Computed values

Q: What does GGA-PBEsol give for Co₃NiMn₄ (Im3̄m, no. 229)?
A: The net moment is 2.1 μB/atom.

Q: What does r²SCAN give for ordered Ta₀.₅Nb₀.₅Co₂Al₃ (I4/mmm, no. 139) (under biaxial strain of -1% in the (100) plane)?
A: The density of states within about 0.4 eV of the Fermi level is 0.479 states/eV per atom, the energy relative to the unstrained cell is 2.746 meV/atom and the mean in-plane stress, positive in tension is -3.399 GPa.

Q: What does r²SCAN give for Sr₄As₂N (I4/mmm, no. 139)?
A: The volume is 28 Å³/atom.

Task: estimate the HSE result for ordered MgS₀.₅Se₀.₂₅Te₀.₂₅ (Cm, no. 8).
Answer: energy of formation -1.4 eV/atom

Task: estimate the MACE-MPA-0 (machine-learned potential) result for KHSe (R3m).
Answer: energy of formation -0.8 eV/atom
As measured, KHSe (R-3m) has a formation enthalpy of -150 kJ/mol, or -0.518 eV/atom.

Task: estimate the LDA (VWN) result for SrPdRhGe₂ (I4̄m2, no. 119) (same cell size and shape as CaPdRhGe₂).
Answer: density of states within about 0.2 eV of the Fermi level 0.653 states/eV per atom

Q: What does DFT-LDA give for Mn₂SiMoC₄ (P3m1, no. 156)?
A: The calculated band gap is 0.0 eV.

Task: estimate the r²SCAN result for PbGe2Br6 (C2/m) (remark: doubtful: two programs disagree under PBEsol).
Answer: volume 47 Å³/atom